Calculated properties

Crystal  Method  Result
cubic Ag(111)/rhombohedral Al2O3(01-12)  r2SCAN+rVV10  shortest distance across 2.38 Å; interface dipole 0.498 eV
orthorhombic Hf3AlN(001)/rhombohedral RbSmSe2(10-14), coincidence cell 2  r2SCAN+rVV10  shortest distance across 2.51 Å; interface dipole 1.03 eV
tetragonal Sn(100)/trigonal Ge2Sb2Te5(0001)  r2SCAN+rVV10  shortest distance across 3.31 Å; interface dipole -0.182 eV
Pnma Pd3B(010) on I-42d AgAlS2(103)  r2SCAN+rVV10  shortest distance across 2.35 Å; interface dipole -1.31 eV
cubic GeTe(100)/cubic C(111)  r2SCAN+rVV10  shortest distance across 2.08 Å
tetragonal NbIr(101)/cubic BaZrO3(100), coincidence cell 3  r2SCAN+rVV10  shortest distance across 2.01 Å; interface dipole 1.54 eV
Fd-3m Bi2Ir2O7(111) on P-3m1 HfS2(0001)  r2SCAN+rVV10  shortest distance across 2.45 Å; interface dipole -1.31 eV
cubic Ca(111)/cubic Ge(111)  r2SCAN+rVV10  shortest distance across 3.05 Å; interface dipole -1.46 eV
cubic Co(100)/cubic SrN2O6(100), coincidence cell 2  r2SCAN+rVV10  shortest distance across 1.77 Å; interface dipole -0.231 eV
orthorhombic SrSn(010)/tetragonal KN3(101)  r2SCAN+rVV10  shortest distance across 2.62 Å; interface dipole -0.127 eV
cubic TiN(100)/rhombohedral GeTe(11-20)  r2SCAN+rVV10  shortest distance across 2.82 Å; interface dipole -1.48 eV
P63/mmc Ti3AlC2(0001) on Fd-3m Si(100)  r2SCAN+rVV10  shortest distance across 2.50 Å; interface dipole 0.194 eV
cubic Au(111)/cubic Mg2GeO4(111)  r2SCAN+rVV10  shortest distance across 2.12 Å; interface dipole -0.461 eV
Fm-3m Pd(110) on Pnma BiCuS2(100), fit 2  r2SCAN+rVV10  shortest distance across 2.27 Å; interface dipole 0.513 eV
hexagonal NiSb(10-11)/hexagonal AuSn(0001)  r2SCAN+rVV10  shortest distance across 2.55 Å; contact potential -0.292 eV
cubic Cu(111)/trigonal Mg4Ta2O9(0001)  r2SCAN+rVV10  shortest distance across 2.49 Å; interface dipole 1.37 eV